With BEEF-vdW, we obtain for monoclinic Pb4AtI7 (space group Cm, monoclinic) an energy relative to the composition-weighted average of PbAt2 and PbI2 in their P63mc forms of 0.161 meV atom⁻¹.